Formula, Symmetry, Case, Functional, Remark, Result
bare amorphous InGaZnO4, -, "surface Zn atom (bonded to 3 O, and to N of the adsorbate; 1.6 Å below the adsorbate-free surface's top heavy atom) beside reacted SiH(NMe2)3 (split into C6H18N3Si (on O and Zn) and H (on Ga)), coverage 0.86 per nm²", r²SCAN on r²SCAN+rVV10 geometries, "one small patch, and a learned potential made the glass; other products may be lower", "Bader charge on Zn in the ground state 1.28 e; Bader charge on core-ionised Zn, counting the hole's positive charge 1.85 e"
surface reaction CH3C(CH2)CH3_ads → CH3C(CH2)CH2_ads + H_ads on single-crystal Ru(10-15), -, -, rev-vdW-DF2, not checked against measurements, reaction energy for separately adsorbed reactants and products -0.61 eV
hydroxylated SiO2(101) in the α-cristobalite phase with 4.9 single (Q³) silanol sites per nm², -, "reaction aniline → NHPh* + H* (by N-H scission, opening one of the surface's Si-O bonds), supercell area 1.63 nm², p_gas = 10 Pa", transition-state theory on r²SCAN+rVV10, this method missed its lab check on sticking probabilities; with estimated vibrations, "log₁₀ of the Arrhenius prefactor for the surface reaction starting from the adsorbed state, in s⁻¹, at 250 °C 11.7; decadic logarithm of the rate coefficient in s⁻¹ for reaction out of the adsorbed state at 250 °C -7.2"
hydroxylated m-ZrO2(-111) surface (4.5 bridging OH/nm²), -, "bis(ethylcyclopentadienyl)ruthenium adsorbed on a full inhibitor layer of bis(dimethylamino)dimethylsilane (bound by SiMe2(NMe2)2 + H* → SiC4H12N* + C2H7N; 2.3 per nm²), supercell area 1.33 nm², p_gas = 10 Pa", transition-state theory on rev-vdW-DF2//r²SCAN+rVV10, not checked against measurements; the reference layer relaxed to a lower form; with estimated vibrations, "log10 θeq of the intact molecule at 250 °C, neglecting reactions -10.1"
lanthanum–osmium neutral-atom pair in isolation, -, "lowest electronic state found, relative to the separated-atom limit", scalar-relativistic LDA, not checked against measurements, E_int at R = 0.9 Å 503.3 eV; E_int at R = 1 Å 307.0 eV
amorphous ternary oxide containing indium and gallium in a mole ratio of 3 to 1, -, "O atom (bonded to 3 In; 3.70 Å from the defect) at an O vacancy (charge 0; the missing O was bonded to 1 In and 2 Ga; nearest metals Ga at 2.0 Å, In at 2.0 Å, Ga at 2.7 Å, Ga at 3.2 Å and In at 3.5 Å)", r2SCAN, such values missed their lab check; a learned potential made the glass, ¹⁷O quadrupole coupling constant (C_Q) 5.87 MHz; quadrupole asymmetry parameter η 0.42
C, Fd-3m, "Os on C's site, net spin 0 μB at charge 0 and 1 μB at charge -1", HISS, -, "ΔQ in the one-dimensional configuration coordinate diagram (0/-1) 2.00 amu^½ Å; max. atomic displacement, 0/-1 0.13 Å"
β-Si3N4, P63/m, "C on Si's site next to interstitial H, in its lowest form at each charge", DD-r²SCAN, not checked against measurements, "relaxation volume in charge state +1 with the Fermi level at the valence band maximum -3.0 Å³; relaxation volume in charge state +1 with the Fermi level at the conduction band minimum -0.7 Å³; sensitivity of the defect formation energy to biaxial tensile strain in the (001) plane, charge state +1, electron chemical potential at the VBM -78 meV/%; rate of change of the formation energy with uniaxial-stress tensile strain along [100], q = +1, Fermi energy at the valence band edge, lowest value over orientations -78 meV/%; maximum strain derivative of the defect formation energy over orientations, uniaxial tension along [100], charge state +1, Fermi level at the VBM 82 meV/%"